gaseous CH2FCH2F⁻, doublet, in loosely held pieces, anion of: 1,2-difluoroethane / ωB97X-D3(BJ) (remark: the ion is at best metastable) / shortest C–F interatomic distance 1.427 Å / shortest C–H interatomic distance 1.088 Å / C–C interatomic distance 1.470 Å